DFT results

* Mn4B6PoO12 (space group I-43m): r²SCAN+U ΔEf -2.3 eV/atom
* CrHfTiO7 (space group P-1): r²SCAN+rVV10 ΔEf -2.8 eV/atom
* Mn3Ni4Ge (space group P4/mmm), (100) facet: r2SCAN surface energy γ 1.9 J/m^2
* SrMo2O7 (space group P-1): r2SCAN volume per atom 14 Å3/atom